DFT results

## tetragonal La₂PdPt₃As₄ (#115)
r²SCAN results
La 5d electron count per atom (filled states): 2.1
mean energy of the filled lanthanum 5d states measured from the Fermi level: -3.05 eV
La 4f electron count per atom (filled states): 0.2
mean energy of the filled lanthanum 4f states measured from the Fermi level: -2.03 eV
Pd 4d electron count per atom (filled states): 9.2
mean energy of the filled palladium 4d states measured from the Fermi level: -3.22 eV

## trigonal TlMnPuBr₆ (#163)
r2SCAN+U results
Tl 6s electron count per atom (filled states): 2.0
DOS-weighted average of E − E_VBM over occupied Tl 6s states: -3.71 eV
Tl 6p electron count per atom (filled states): 0.7
Mn 3d electron count per atom (filled states): 5.2
DOS-weighted average of E − E_VBM over occupied Mn 3d states: -3.46 eV
Pu 6d electron count per atom (filled states): 1.8

## monoclinic NiPtSi₂ (#11)
r²SCAN results
Ni 3d electron count per atom (filled states): 8.9
mean energy of the filled nickel 3d states measured from the Fermi level: -2.95 eV
Pt 5d electron count per atom (filled states): 8.9
mean energy of the filled platinum 5d states measured from the Fermi level: -5.03 eV
Si 3p electron count per atom (filled states): 2.8
mean energy of the filled silicon 3p states measured from the Fermi level: -4.89 eV

## triclinic ScIn₂F₆ (#2)
r²SCAN results
Sc 3d electron count per atom (filled states): 1.0
mean energy of the filled scandium 3d states measured from the Fermi level: -6.04 eV
In 5s electron count per atom (filled states): 1.1
mean energy of the filled indium 5s states measured from the Fermi level: -4.32 eV
In 5p electron count per atom (filled states): 0.9
mean energy of the filled indium 5p states measured from the Fermi level: -4.20 eV

## CaLaNiZn (Amm2)
r²SCAN results
Zn 3d electron count per atom (filled states): 10
mean energy of the filled zinc 3d states measured from the Fermi level: -7.37 eV

## cubic Fe₃RhO (#221)
r²SCAN results
Fe 3d electron count per atom (filled states): 6.6
mean energy of the filled iron 3d states measured from the Fermi level: -3.26 eV
Rh 4d electron count per atom (filled states): 8.5
mean energy of the filled rhodium 4d states measured from the Fermi level: -2.49 eV
O 2p electron count per atom (filled states): 5.0
mean energy of the filled oxygen 2p states measured from the Fermi level: -8.69 eV

## monoclinic TlHSeO₄ (#11)
r²SCAN results
Tl 6s electron count per atom (filled states): 1.9
DOS-weighted average of E − E_VBM over occupied Tl 6s states: -1.87 eV
Tl 6p electron count per atom (filled states): 0.4
DOS-weighted average of E − E_VBM over occupied Tl 6p states: -2.85 eV
H 1s electron count per atom (filled states): 0.4
DOS-weighted average of E − E_VBM over occupied H 1s states: -7.57 eV

## triclinic PbV₂(P₂O₇)₂ (#2)
r2SCAN+U results
Pb 6s electron count per atom (filled states): 1.9
DOS-weighted average of E − E_VBM over occupied Pb 6s states: -6.91 eV
Pb 6p electron count per atom (filled states): 0.7
DOS-weighted average of E − E_VBM over occupied Pb 6p states: -5.27 eV
V 3d electron count per atom (filled states): 3.0
DOS-weighted average of E − E_VBM over occupied V 3d states: -2.39 eV

## rhombohedral La₆RhO₁₂ (#148)
r²SCAN results
La 5d electron count per atom (filled states): 1.1
DOS-weighted average of E − E_VBM over occupied La 5d states: -1.85 eV
La 4f electron count per atom (filled states): 0.2
DOS-weighted average of E − E_VBM over occupied La 4f states: -0.93 eV
Rh 4d electron count per atom (filled states): 6.5
DOS-weighted average of E − E_VBM over occupied Rh 4d states: -4.44 eV

## YMnCrO6 (P-31c)
r2SCAN+U results
Y 4d electron count per atom (filled states): 1.0
DOS-weighted average of E − E_VBM over occupied Y 4d states: -3.57 eV
Mn 3d electron count per atom (filled states): 4.8
DOS-weighted average of E − E_VBM over occupied Mn 3d states: -4.22 eV
Cr 3d electron count per atom (filled states): 3.8
DOS-weighted average of E − E_VBM over occupied Cr 3d states: -3.96 eV

## α-lithium vanadyl phosphate
r2SCAN+U results
V 3d electron count per atom (filled states): 2.9
DOS-weighted average of E − E_VBM over occupied V 3d states: -3.44 eV
P 3p electron count per atom (filled states): 1.0
DOS-weighted average of E − E_VBM over occupied P 3p states: -6.36 eV
O 2p electron count per atom (filled states): 5.0
DOS-weighted average of E − E_VBM over occupied O 2p states: -3.96 eV

## cubic HfFePtAl (#216)
r²SCAN results
Al 3p electron count per atom (filled states): 2.5
mean energy of the filled aluminum 3p states measured from the Fermi level: -3.62 eV